DFT results

r2SCAN predicts that the (101) surface of SrZnIn<sub>2</sub>Sn intermetallic (I4mm) has a specific surface energy of 0.6 J/m^2.

AMSET without the carriers' screening of phonons (r2SCAN's bands fitted to HSE06's, with spin-orbit coupling) predicts that S<sub>4</sub>SiZn<sub>2</sub> (I-4) (temperature: 600, bands: hse06, carriers: holes, doping: 19) has a p-type carrier mobility at 600 K computed with AMSET of 5 cm2/V·s, a hole mobility μ<sub>h</sub> at 600 K along the second-highest-mobility axis (AMSET) of 7 cm2/V·s, a relative contribution of polar optical phonons to hole scattering in the pure crystal at 600 K of 95 %, a Fröhlich scattering rate for holes in the pristine material at 600 K of 270.9 per ps, a μ<sub>h</sub> (p = 10¹⁹ cm⁻³, 600 K, AMSET) of 4 cm2/V·s and a σ (p = 10¹⁹ cm⁻³, 600 K, AMSET) of 6 S/cm.

r2SCAN predicts that Ta2Si (Pnma) (remark: with spin-orbit coupling) has an energy relative to the most stable decomposition products of 38 meV atom⁻¹.

r2SCAN predicts that the (10-10) surface of GdNiAl (P-62m) has a specific surface energy of 1.5 J/m^2.

r2SCAN+U predicts that BaMnGaF7 (C2/c) (remark: with a line 83% as strong at 497 cm⁻¹) has a frequency of the most intense infrared-active mode of 516 cm⁻¹.

PBEsol predicts that SbSn<sub>4</sub>Te<sub>3</sub> (I4/mmm) has an ω<sub>log</sub> of 9.0 meV, an intrinsic London penetration depth of 58 nm, a superconducting coherence length in the clean limit of 432 nm, a superconducting gap variation over the Fermi surface of 59 % and an electron–phonon coupling constant times mean square phonon energy of 60 meV².

Boltzmann equation in r2SCAN predicts that the manganese oxide Mn<sub>5</sub>O<sub>8</sub> (C2/m) has a fractional contribution of intermode tunnelling to κ<sub>ph</sub> at room temperature from the phonon Boltzmann equation in r2SCAN of 2.82 % and a mean phonon Γ/ω (r2SCAN, 300 K) of 1.1 %.

r2SCAN+DMFT at 600 K with a fixed double counting predicts that Co₁₂DyB₆ (R-3m) (remark: with mostly assumed scattering) has a κ<sub>e</sub>(600 K) from paramagnetic DMFT of 20.9 W/(m K).

G₀W₀@r2SCAN, with spin-orbit coupling where it matters, averaged at 300 K, over all directions gives the strontium lanthanum oxide SrLa<sub>2</sub>O<sub>4</sub> (Cmce) (start: r²SCAN, carriers: holes) an avg. m<sub>h</sub>* at the G0W0 level of 1.96 m₀.

HSE06 gives Na2ZnSiTe4 (I-42m) a calculated energy band gap of 1.2 eV.

r2SCAN predicts that wurtzite ZnO (P63mc) has a ρ<sub>calc</sub> of 5.72 g/cc, an energy relative to the most stable decomposition products of -971 meV atom⁻¹ and a cohesive energy of 3.79 eV atom⁻¹. In the lab, it shows a density of 5.606 g/cm³ (bulk) and a cohesive energy of 173.8 kcal/mol (atomization energy per formula unit).

r2SCAN's bands fitted to HSE06's (with spin-orbit coupling) gives MgSnP2 (I-42d) an electronic band gap used (HSE06 hybrid functional, spin-orbit effects included) of 2.15 eV.